{"formula": "NbCr6SnGe5", "sg": "P-6m2", "xc": "MACE-MPA-0 (machine-learned potential)", "volume [A^3/atom]": 14.5}